With DFT (PBE), we obtain for Sc6Ni16Ge7 (space group Fm-3m) a volume of 13.6 Å³ per atom.

With PW91, we obtain for CoAgZn2 (space group P4/mmm) (-1% biaxial strain in the (001) plane) a lowest optical phonon at the zone centre (negative if imaginary) of 85.19 cm⁻¹.

Calculations on the strontium chromium nitride Sr2CrN3 (space group P-1) (at 6 GPa) with HSEsol yield a computed smallest direct gap of 1.959 eV.

With SevenNet-l3i5 (machine-learned potential), we obtain for TaMo5 intermetallic (space group P2/m) (+3% uniaxial strain along [010]) a volume of 16.3 Å³ per atom.